First-principles data

formula & system & theory & remark & result \\
\hline
hydroxyl-covered (-111) face of monoclinic-phase HfO2 with 2.3 singly coordinated and 2.3 bridging OH species per nm² & reaction [C6H6N]* + HfCl4 → Cl* + [C6H6N]HfCl3 at a full inhibitor layer of aniline (bound by aniline + OH* → C6H6N* + H2O; 4.6 per nm²), less one molecule per cell,, at a gas pressure of 10 Pa, in a 1.31 nm² simulation cell & transition-state theory on ωB97M-V//r2SCAN+rVV10 & not checked against measurements; with estimated vibrations & Arrhenius activation energy for product desorption into the gas phase at 250 °C 1.47 eV; log10 of the rate coefficient for desorption of the gaseous product in s⁻¹ at 250 °C 5.8 \\
methylated amorphous SiO2 (a model of SiOCH), with 2.8 Si-CH3 and 1.4 OH per nm² & reaction OH* + PhPO3H2 → C6H6O3P* + H2O (PhPO3H2 = phenylphosphonic acid), 1.45 nm² cell, gas at 10 Pa & transition-state theory on r2SCAN+rVV10 & not checked against measurements; one patch of a glass that a learned potential made; the slab may have a lower form & Arrhenius activation energy for product desorption into the gas phase at 250 °C 0.38 eV; log10 of the pre-exponential factor for product desorption in s⁻¹ at 250 °C 15.1; log10 of the rate coefficient for desorption of the gaseous product in s⁻¹ at 250 °C 11.5 \\
a-Si3N4 slab terminated by NH2 (4.3 nm⁻²) and NH (4.3 nm⁻²) & reaction N-H* + Mn(EtCp)2 → N-Mn(EtCp)* + EtCpH (Mn(EtCp)2 = bis(ethylcyclopentadienyl)manganese), at a gas pressure of 10 Pa, in a 1.16 nm² simulation cell & transition-state theory on rev-vdW-DF2//r2SCAN+rVV10 & not checked against measurements; includes a change of spin, on which the methods differ by about 1 eV; its edge-sharing tetrahedra may be unusually reactive; one patch of a glass that a learned potential made; the slab has a lower form & Arrhenius activation energy for product desorption into the gas phase at 250 °C 0.62 eV \\
clean TiN(100) surface & reaction [C2H5S]* + Ru(tmm)(CO)3 → [C2H5S]Ru(tmm)(CO)2* + CO (Ru(tmm)(CO)3 = tricarbonyl(trimethylenemethane)ruthenium) at a full inhibitor layer of diethyl sulfide (bound by Et2S → C2H5S* + C2H5*; 2.2 per nm²), at a gas pressure of 10 Pa, in a 1.78 nm² simulation cell & transition-state theory on rev-vdW-DF2//r2SCAN+rVV10 & not checked against measurements; other bonds change too; the separated products may be too high; with estimated vibrations & Arrhenius activation energy for product desorption into the gas phase at 250 °C 0.38 eV; log10 of the rate coefficient for desorption of the gaseous product in s⁻¹ at 250 °C 12.1 \\
clean Cu(111) surface & reaction C8H18O3P* + H2O → OctPO3H2 + OH* at a full inhibitor layer of octylphosphonic acid (bound by OctPO3H2 → PC8H18O3* + ½ H2; 5.4 per nm²), at a gas pressure of 10 Pa, in a 1.48 nm² simulation cell & transition-state theory on optB88-vdW//r2SCAN+rVV10 & r2SCAN+rVV10 missed its lab check on layers' densities and losses; other bonds change too; with estimated vibrations & Arrhenius activation energy for product desorption into the gas phase at 250 °C 1.39 eV; log10 of the rate coefficient for desorption of the gaseous product in s⁻¹ at 250 °C 10.1 \\